Computed values

HSE06 ΔSCF on r2SCAN+rVV10 geometries gives an N atom (in a molecule with no bond to the surface; bonded to 2 C and Zr; one of 3 alike) of intact adsorbed ZrCp(NMe2)3 on amorphous SiO2 with a surface Si-CH3 density of 4.1 nm⁻² (coverage 0.69 per nm²) (remark: its lab check passed, but had no case like this; one small patch, and a learned potential made the glass) a N 1s BE (vs. E_vac of the adsorbate-free surface, one-point calibration to experiment) of 402.07 eV.
r2SCAN ΔSCF on r2SCAN+rVV10 geometries gives a surface N atom (bonded to 3 Si, and to Hf of the adsorbate; 1.5 Å below the adsorbate-free surface's top heavy atom) beside intact adsorbed Hf(OMe)4 on a-Si3N4 with 4.3 NH2 sites and 4.3 NH sites per nm² of surface (coverage 0.86 per nm²) (remark: its lab check passed, but had no case like this; one small patch, and a learned potential made the glass; the surface is metastable, as it has a lower form) a N 1s BE (vs. E_vac of the adsorbate-free surface, one-point calibration to experiment) of 401.64 eV, a N 1s BE shift from the substrate signal of 0.62 eV, an initial-state contribution to the substrate-referenced nitrogen 1s binding-energy shift of 0.86 eV and a ΔBE_final(N 1s) vs. substrate peak of -0.24 eV.